Q: What does transition-state theory on r2SCAN+rVV10 give for a stepped Ir(100) surface with a single W adatom at a close-packed step (remark: this method missed its lab check on barriers; the adatom is metastable, as it's lower once it enters or rearranges the surface; the prefactor is assumed, and may be tenfold off)?
A: The exchange rate per path for step descent at 25 °C is 3.7e-07 s⁻¹, the exchange rate per path for step descent at 100 °C is 0.0022 s⁻¹, the exchange rate per path for step descent at 250 °C is 45 s⁻¹ and the exchange rate per path for step descent at 400 °C is 11000 s⁻¹.

Task: estimate the transition-state theory on PBEsol with r2SCAN+rVV10's prefactor result for a single Pd adatom at a B step (with a triangular microfacet) of Zn(0001) (remark: the same calculation in r2SCAN+rVV10 missed its lab check on barriers; the adatom is metastable, as it's lower once it enters or rearranges the surface; the prefactor is assumed, and may be tenfold off; only a scale, as the barrier is under 3 kT).
Answer: exchange rate per path for step descent at 25 °C 1.4e+12 s⁻¹, exchange rate per path for step descent at 100 °C 1.5e+12 s⁻¹, exchange rate per path for step descent at 250 °C 1.6e+12 s⁻¹ and exchange rate per path for step descent at 400 °C 1.6e+12 s⁻¹

Q: What does transition-state theory on r2SCAN+rVV10 with PBEsol's prefactor give for a stepped Nb(110) surface with a single Au adatom at a close-packed step (remark: this method missed its lab check on barriers; the program warned about an electronic state; the slab's magnetism may be an artefact; the prefactor is assumed, and may be tenfold off)?
A: The exchange rate per path for step descent at 25 °C is 0.12 s⁻¹, the exchange rate per path for step descent at 100 °C is 47 s⁻¹, the exchange rate per path for step descent at 250 °C is 41000 s⁻¹ and the exchange rate per path for step descent at 400 °C is 1.7e+06 s⁻¹.

Task: estimate the transition-state theory on RPBE with PBEsol's prefactor result for a lone Sb adatom on stepped Hf(0001) at the B step (triangular microfacet) (remark: the same calculation in r2SCAN+rVV10 missed its lab check on barriers; the program warned about an electronic state; the prefactor is assumed, and may be tenfold off).
Answer: exchange rate per path for step descent at 25 °C 2.6e+09 s⁻¹, exchange rate per path for step descent at 100 °C 9.5e+09 s⁻¹ and exchange rate per path for step descent at 250 °C 4.2e+10 s⁻¹

Q: What does transition-state theory on r2SCAN+rVV10 give for a single Cu adatom at an Sn-substituted A-type step of Cu(111), with every second edge atom replaced by Sn (remark: this method missed its lab check on barriers; the adatom is metastable, as it's lower once it enters or rearranges the surface; the added element's arrangement is assumed; the prefactor is assumed, and may be tenfold off; only a scale, as the barrier is under 3 kT)?
A: The exchange rate per path for step descent at 400 °C is 1.9e+11 s⁻¹.

Task: estimate the transition-state theory on RPBE with PBEsol's prefactor result for a lone Cu adatom on stepped Pd(111) at the B step (triangular microfacet) (remark: the same calculation in r2SCAN+rVV10 missed its lab check on barriers; the slab's magnetism may be an artefact; the prefactor is assumed, and may be tenfold off).
Answer: exchange rate per path for step descent at 25 °C 1.7e+07 s⁻¹, exchange rate per path for step descent at 100 °C 1.8e+08 s⁻¹, exchange rate per path for step descent at 250 °C 2.7e+09 s⁻¹ and exchange rate per path for step descent at 400 °C 1.2e+10 s⁻¹

Task: estimate the transition-state theory on RPBE result for a single Cu adatom at a B step (with a triangular microfacet) of Ni(111) (remark: the same calculation in r2SCAN+rVV10 missed its lab check on barriers; the prefactor is assumed, and may be tenfold off).
Answer: exchange rate per path for step descent at 25 °C 230000 s⁻¹, exchange rate per path for step descent at 100 °C 5.6e+06 s⁻¹, exchange rate per path for step descent at 250 °C 2.1e+08 s⁻¹ and exchange rate per path for step descent at 400 °C 1.6e+09 s⁻¹

Q: What does transition-state theory on PBEsol with r2SCAN+rVV10's prefactor give for a stepped Mo(110) surface with a single Co adatom at a close-packed step (remark: the same calculation in r2SCAN+rVV10 missed its lab check on barriers; functionals disagree on its spin; the prefactor is assumed, and may be tenfold off)?
A: The exchange rate per path for step descent at 25 °C is 0.0041 s⁻¹, the exchange rate per path for step descent at 100 °C is 3.9 s⁻¹, the exchange rate per path for step descent at 250 °C is 9400 s⁻¹ and the exchange rate per path for step descent at 400 °C is 710000 s⁻¹.

Task: estimate the transition-state theory on RPBE with PBEsol's prefactor result for a lone Nb adatom on stepped Pt(111) at the B step (triangular microfacet) (remark: the same calculation in r2SCAN+rVV10 missed its lab check on barriers; the adatom is metastable, as it's lower once it enters or rearranges the surface; the program warned about an electronic state; the prefactor is assumed, and may be tenfold off; only a scale, as the barrier is under 3 kT).
Answer: exchange rate per path for step descent at 100 °C 2.1e+11 s⁻¹, exchange rate per path for step descent at 250 °C 4.9e+11 s⁻¹ and exchange rate per path for step descent at 400 °C 7.9e+11 s⁻¹